With r2SCAN meta-GGA, we obtain for MnInAlS4 [Imma] a bulk modulus of 84 GPa.
Calculations on ordered Hf0.75Zr0.25As [P3m1] with r2SCAN meta-GGA yield a bulk modulus of 133 GPa.
Calculations on ordered Mg1.5Zn1.5Al4 [Immm] with r2SCAN meta-GGA yield a bulk modulus of 67 GPa.
Calculations on ordered BaHf0.5Zr0.5O3 [Fm-3m] with r2SCAN meta-GGA yield a bulk modulus of 167 GPa.
With r2SCAN meta-GGA, we obtain for LaRuGa5 [P4/mmm] a bulk modulus of 88 GPa.
Calculations on GdNiC2 [Amm2] with r2SCAN meta-GGA yield a bulk modulus of 161 GPa.
With r2SCAN meta-GGA, we obtain for CaGaGe3 [P2_1/m] a bulk modulus of 57 GPa.
Calculations on CoFeSe4 [P2/m] with r²SCAN+rVV10 yield a bulk modulus of 51 GPa.
With r2SCAN meta-GGA, we obtain for Sr2Pa(SH)S4 [Cmc2_1] a bulk modulus of 40 GPa.
With r2SCAN meta-GGA, we obtain for MnNi9Ga2 [P4/mmm] a bulk modulus of 195 GPa.
Calculations on La3RuZn [P-1] with r2SCAN meta-GGA yield a bulk modulus of 36 GPa.
With r2SCAN meta-GGA, we obtain for TaVIr2 [P4/mmm] a bulk modulus of 291 GPa.
Calculations on Mg2AgAu4Zn [P4/mmm] with r2SCAN meta-GGA yield a bulk modulus of 110 GPa.
With r2SCAN meta-GGA, we obtain for RbAg5Se3 [P4/nbm] a bulk modulus of 39 GPa.
Calculations on BaIr4In12 [Im-3m] with r2SCAN meta-GGA yield a bulk modulus of 64 GPa.
Calculations on ZrNbSb [I4/mmm] with r2SCAN meta-GGA yield a bulk modulus of 133 GPa.
With r2SCAN meta-GGA, we obtain for Ti3Pd2In3 [Immm] a bulk modulus of 116 GPa.
With r2SCAN meta-GGA, we obtain for Sr3Au8 [Immm] a bulk modulus of 64 GPa.
With r2SCAN meta-GGA, we obtain for Sr2AgF6 [P-1] a bulk modulus of 59 GPa.
With r2SCAN meta-GGA, we obtain for La3Co4Ga4 [I-43m] a bulk modulus of 79 GPa.
Calculations on BaMg5Al2 [Immm] with r2SCAN meta-GGA yield a bulk modulus of 37 GPa.
With r2SCAN meta-GGA, we obtain for Cu6OF11 [P1] a bulk modulus of 100 GPa.
Calculations on Hf3GeAs2 [Immm] with r2SCAN meta-GGA yield a bulk modulus of 130 GPa.
Calculations on LaMg9Al3 [C2/m] with r2SCAN meta-GGA yield a bulk modulus of 49 GPa.